Calculated properties

ωB97M-V/SMD//B3LYP-D4 predicts that NH4⁺-assisted cleavage by F⁻ of the Ge–Si bond in a Ge(OH)3-SiH3 cluster representing SiGe in water (3 further explicit waters, etchant at 1 mol/L, its parts already together, associative path) (remark: this method missed its lab check; ωB97M-V's barriers for Ge and SiGe are far above those from measured etch rates) has an electronic part (gas phase) of the Gibbs activation barrier at 25 °C of 54.2 kJ mol⁻¹, a continuum solvation contribution to ΔG‡ at 25 °C of 44.1 kJ mol⁻¹, a zero-point energy contribution to the Gibbs free energy of activation at 25 °C of 0.0 kJ mol⁻¹, a finite-temperature enthalpy correction to the Gibbs free energy barrier (without ZPVE) at 25 °C of 1.6 kJ mol⁻¹ and a contribution of the entropy of activation to ΔG‡ at 25 °C (−TΔS‡) of 48.9 kJ mol⁻¹.

ωB97M-V/SMD//B3LYP-D4 gives aqueous-phase scission of the silicon–oxygen bond in Si(OH)2F-OSiH3 (a molecular model for SiO2) by the OH⁻ ion (6 further explicit waters, etchant at 1 mol/L, associative path) (remark: this method missed its lab check) an electronic part (gas phase) of the Gibbs activation barrier at 25 °C of 54.6 kJ mol⁻¹, a continuum solvation contribution to ΔG‡ at 25 °C of -3.5 kJ mol⁻¹, a zero-point energy contribution to the Gibbs free energy of activation at 25 °C of -0.8 kJ mol⁻¹, a finite-temperature enthalpy correction to the Gibbs free energy barrier (without ZPVE) at 25 °C of -6.2 kJ mol⁻¹ and a contribution of the entropy of activation to ΔG‡ at 25 °C (−TΔS‡) of 14.7 kJ mol⁻¹.